With DFT (r2SCAN), we obtain for monoclinic V$_{3}$S$_{4}$ in C2/m a percent a-axis strain at 1% volumetric strain of 0.32, a relative change in lattice constant b (%) for a volume expansion of 1% of 0.39 and a percent c-axis strain at 1% volumetric strain of 0.34.